First-principles data

Task: estimate the r2SCAN+rVV10 result for initially clean Al(110) after adsorption of 6.7 Cl atoms per nm² (0.90 nm² cell) (remark: from a provisional projection).
Answer: initial mean ICOHP of intact Al–Al backbonds, surface Al later bonded to 1 added Cl -2.21 eV and final-state average ICOHP of the unbroken back bonds to Al of surface Al atoms having 1 added Cl neighbors -2.08 eV